{"formula": "CrAs", "sg": "P63/mmc", "case": "(20-21) surface", "xc": "r2SCAN", "work function [eV]": 4.82}
{"formula": "NdNi2Ge2(103) surface", "sg": "I4/mmm, tetragonal", "case": "treated as non-magnetic", "xc": "r2SCAN", "work function [eV]": 4.03}
{"formula": "Ti4N", "sg": "Cmmm", "case": "(130) surface", "xc": "r2SCAN", "work function [eV]": 3.83}
{"formula": "Ti4TaAl3(411) surface", "sg": "I4/mcm, tetragonal", "xc": "r2SCAN", "work function [eV]": 4.08}
{"formula": "MnCo4Ga5(100) surface", "sg": "P4/mmm, tetragonal", "xc": "r2SCAN", "work function [eV]": 4.11}
{"formula": "Heusler Co2NbAl", "sg": "Fm-3m", "case": "(211) surface", "xc": "r2SCAN", "work function [eV]": 3.91}
{"formula": "ScHf3S6(10-1) surface", "sg": "C2/m, monoclinic", "xc": "r2SCAN+rVV10", "work function [eV]": 3.99}
{"formula": "Sr2Cu3Sn5(021) surface", "sg": "Ibam, orthorhombic", "xc": "r2SCAN", "work function [eV]": 3.82}